DFT results

formula & symmetry & case & theory & remark & substitution energy E_sub [eV] \\
\hline
zeta-Fe2N-type W2C & - & carbon-site phosphorus, 1 in 8 & SCAN+rVV10 & doubtful: it includes the strain energy of another functional's geometry & 2.4 \\
intermetallic CaLaAuZn & No. 216 & gold-site silver, 1 in 8 & WC & doubtful: it includes the strain energy of another functional's geometry & 1.0 \\
Zr3GeN & No. 63 & zirconium-site molybdenum (14-fold site), 1 in 18 & r2SCAN+SOC & - & 1.8 \\
barium titanium oxide BaTiO3 & No. 38 & barium-site yttrium, 1 in 8 & SG4 & - & -0.3 \\
NiCN2 & No. 63 & nitrogen-site arsenic, 1 in 16 & DFT-r2SCAN & - & 3.3 \\
intermetallic MgLaCuGa2 & No. 119 & magnesium-site gold, 1 in 5 & DFT-HSE06 & - & -0.7 \\
zirconium niobium carbide Zr5NbC5 & No. 12 & zirconium-site molybdenum (site 1 of 3), 1 in 15 & r2SCAN+D3(BJ)-ATM & doubtful: it includes the strain energy of another functional's geometry & 1.7 \\
Ir3Pt & P4/mmm & Pd substituting for Pt, 1 in 8 & BEEF-vdW & - & 0.1 \\